First-principles data

Crystal	Symmetry	Case	Functional	Remark	Result
Cu2CrS4	I-42m	-	r2SCAN+rVV10 and r2SCAN	signs depend on the cell's orientation	piezoelectric strain coefficient (d14) -6.4 pC/N; piezoelectric strain coefficient (d36) 1.4 pC/N
NaScS2	R-3m	-	r2SCAN	-	volume 20 Å³ per atom
hexagonal CdTe	P6$_{4}$22	-	r2SCAN+rVV10	-	rms displacement at 298 K (Cd, c) 0.143 Å; rms displacement at 298 K (Cd, perpendicular to c) 0.174 Å; rms displacement at 298 K (Te, c) 0.118 Å; rms displacement at 298 K (Te, perpendicular to c) 0.130 Å
V2O5	C2/m	-	r2SCAN+rVV10	-	vibrational free energy (50 K) 79 meV/atom; vibrational free energy (100 K) 77 meV/atom; vibrational free energy (200 K) 69 meV/atom; vibrational free energy (298 K) 54 meV/atom; vibrational free energy (600 K) -25 meV/atom; vibrational free energy (1000 K) -184 meV/atom
InDy3C	No. 221	conduction electrons	r2SCAN + SOC	The undoped crystal's own electrons and holes change the coefficient by 10 μV/K or more up to 10²⁰ per cm³ at 300 K, up to 10²⁰ at 600 K and up to 10²¹ at 900 K, and the second set's often at heavier doping and lower temperature too. Those values hang on the overlap, and on giving electrons and holes the same relaxation time. r2SCAN can close a real gap. In the DFT code and without spin-orbit coupling, HSE06 gives these bands no gap	highest power factor over relaxation time (300 K) 5.7 ×10¹⁰ W/(m K² s); highest power factor over relaxation time (600 K) 18 ×10¹⁰ W/(m K² s); highest power factor over relaxation time (900 K) 31 ×10¹⁰ W/(m K² s)
cubic Mg$_{23}$La$_{6}$Sb	Fm$\bar{3}$m	Sb 3d5/2 level	HSE06	-	binding energy from the Fermi level 524.46 eV
orthorhombic ScNaP$_{2}$S$_{6}$	Fdd2	-	r2SCAN	-	mean on site force constant (Na) 25 N/m; mean on site force constant (Sc) 150 N/m; mean on site force constant (P) 387 N/m; mean on site force constant (S) 154 N/m
orthorhombic MnBaO$_{2}$Se	Cmcm	600 K	r2SCAN	-	lattice thermal conductivity (a) 2.9 W/(m K); lattice thermal conductivity (b) 1.1 W/(m K); lattice thermal conductivity (c) 8.2 W/(m K)